Simulation summary

| formula | space group | case | functional | remark | result |
|---|---|---|---|---|---|
| AlMgY2 | P4/mmm, No. 123 | neutral yttrium on the aluminum site (YAl), supercell of 32 atoms | AM05 | - | density of states within about 0.4 eV of the Fermi level 0.913 states/eV per atom |
| Co2Nb2Rh | P4/mbm, No. 127 | silver replacing rhodium (AgRh), 1 out of 6 | r²SCAN+rVV10 | - | density of states within about 0.4 eV of the Fermi level 0.699 states/eV per atom |
| CoIrZn6 | Pmm2, No. 25 | gallium replacing zinc (GaZn) (site 1 of 4), 1 out of 24 | DFT-PBEsol | - | density of states within about 0.4 eV of the Fermi level 0.434 states/eV per atom |
| Ge4IrPd2Pt | Pm, No. 6 | - | DFT-PBEsol | - | density of states within about 0.4 eV of the Fermi level 0.287 states/eV per atom; shear modulus (Hill average) 65.84 GPa; Young's modulus (Hill average) 174.5 GPa; highest zone-centre vibration of the computed cell 260.3 cm⁻¹; energy of mixing from IrPdGe2 and PtPdGe2 in the Pmn21 structure -1.622 meV/atom; Poisson's ratio (Hill average) 0.325 |
| 1T-S2Ta | - | - | r²SCAN+rVV10 | - | density of states within about 0.4 eV of the Fermi level 0.453 states/eV per atom |
| Au5Co2Fe2Ni3 | Cm, No. 8 | - | DFT-HSE06 | - | density of states within about 0.4 eV of the Fermi level 0.299 states/eV per atom; spin polarisation near the Fermi level -25.97 %; largest spin moment on one atom 3.389 μB |
| Ti6IrPd | Pm-3 | Cu substituting for Ir, 1 in 4 | r²SCAN+rVV10 | - | density of states within about 0.4 eV of the Fermi level 1.239 states/eV per atom |
| LaIrCoSi2 | I-4m2 | neutral Si-on-Co antisite, 25-atom cell | r²SCAN-L | - | density of states within about 0.4 eV of the Fermi level 0.536 states/eV per atom |
| Ga2In9Mg | P4/mmm, No. 123 | neutral argon in an interstitial position (Ar(i)), supercell of 24 atoms | DFT-PBEsol | - | density of states within about 0.4 eV of the Fermi level 0.402 states/eV per atom |
| As3Sc8SiTe4 | R-3m, No. 166 | iodine replacing tellurium (ITe) (site 1 of 2), 1 out of 8 | DFT-PBEsol | - | density of states within about 0.4 eV of the Fermi level 0.423 states/eV per atom |
| tetragonal perovskite NbO3Sr | I4/mcm, No. 140 | - | r²SCAN+rVV10 | - | density of states within about 0.4 eV of the Fermi level 0.252 states/eV per atom |
| Zr3Zn3N | Fd-3m | Al substituting for Zn (12-fold site), 1 in 12 | MGGAC | - | density of states within about 0.4 eV of the Fermi level 0.588 states/eV per atom |
| CuPt2Y | P4/mmm, No. 123 | neutral vacant copper site (VCu), supercell of 32 atoms | DFT-HSE06 | - | density of states within about 0.4 eV of the Fermi level 0.161 states/eV per atom |
| Ni2Si3Ti3 | Cmcm, No. 63 | - | vdW-DF2 | - | density of states within about 0.4 eV of the Fermi level 0.674 states/eV per atom |
| Cu6Ga5Hf3 | C2/m, No. 12 | - | BLYP | - | density of states within about 0.4 eV of the Fermi level 0.412 states/eV per atom |
| N3NbTa2 | P6_3/mmc, No. 194 | - | vdW-DF-cx | - | density of states within about 0.4 eV of the Fermi level 0.275 states/eV per atom |
| AsPSc4Se2 | P2/m, No. 10 | - | DFT-HSE06 | - | density of states within about 0.4 eV of the Fermi level 0.320 states/eV per atom; energy of mixing from Sc2AsSe and Sc2PSe in the R-3m structure 2.187 meV/atom |
| SiY3 | Pnma, No. 62 | neutral vacant yttrium site (VY) (14-fold site), supercell of 32 atoms | DFT-HSE06 | - | density of states within about 0.4 eV of the Fermi level 0.898 states/eV per atom |
| RuAuZn2 | P4/mmm | neutral Zn vacancy, 32-atom cell | DFT-PBEsol | - | density of states within about 0.4 eV of the Fermi level 0.512 states/eV per atom |
| Sr4Pd5Zn3 | P-6m2 | Hg substituting for Zn (site 2 of 2), 1 in 9 | r²SCAN+SOC | - | density of states within about 0.4 eV of the Fermi level 0.366 states/eV per atom |
| B4Fe3 | Immm, No. 71 | - | DFT-PBEsol | - | density of states within about 0.4 eV of the Fermi level 0.612 states/eV per atom; spin polarisation near the Fermi level -32.78 %; largest spin moment on one atom 1.179 μB |
| Ir2Y5 | P-1, No. 2 | copper replacing iridium (CuIr), 1 out of 8 | DFT-r2SCAN | - | density of states within about 0.4 eV of the Fermi level 0.990 states/eV per atom |
| FeGa2Ru3 | P4/mmm, No. 123 | cobalt replacing iron (CoFe), 1 out of 4 | DFT-PBEsol | doubtful | density of states within about 0.4 eV of the Fermi level 0.867 states/eV per atom; spin polarisation near the Fermi level -0.22 %; net spin moment of the cell 3.173 μB; largest spin moment on one atom 2.398 μB |
| S4SnW | Cm, No. 8 | iron replacing tungsten (FeW), 1 out of 6 | DFT (LDA) | - | density of states within about 0.4 eV of the Fermi level 0.432 states/eV per atom; spin polarisation near the Fermi level -1.44 %; net spin moment of the cell 0.364 μB; largest spin moment on one atom 0.872 μB |
| MnRh5Se8 | I-4m2 | S substituting for Se (next to 4 Rh), 1 in 16 | DFT-r2SCAN | doubtful | density of states within about 0.4 eV of the Fermi level 0.345 states/eV per atom; spin polarisation near the Fermi level 18.72 %; net spin moment of the cell 4.016 μB; largest spin moment on one atom 4.078 μB |
| AlCo2Ni | R3m, No. 160 | ruthenium replacing cobalt (RuCo) (next to 9 Co and 3 Ni), x_Ru = 6.25% | DFT-PBEsol | - | density of states within about 0.4 eV of the Fermi level 1.071 states/eV per atom; largest spin moment on one atom 1.804 μB |
| AsTi2 | Pnma, No. 62 | tin replacing arsenic (SnAs), 1 out of 8 | r²SCAN-L | - | density of states within about 0.4 eV of the Fermi level 0.885 states/eV per atom |
| Zn3Zr | Pm-3m, No. 221 | - | TM | - | density of states within about 0.4 eV of the Fermi level 0.642 states/eV per atom |
| Bi2Ge3S6 | R3m, No. 160 | neutral bismuth self-interstitial (Bi(i)), supercell of 33 atoms | r²SCAN+SOC | - | density of states within about 0.4 eV of the Fermi level 0.203 states/eV per atom |
| AuSr4Zn3 | Pmm2, No. 25 | - | HSE03 | - | density of states within about 0.4 eV of the Fermi level 0.706 states/eV per atom |
| Ga5IrZr | P4/mmm, No. 123 | germanium replacing gallium (GeGa) (12-fold site), 1 out of 20 | DFT-HSE06 | - | density of states within about 0.4 eV of the Fermi level 0.316 states/eV per atom |
| NTa2Zr | P4/nmm, No. 129 | boron replacing nitrogen (BN), 1 out of 8 | DFT-r2SCAN | - | density of states within about 0.4 eV of the Fermi level 0.617 states/eV per atom |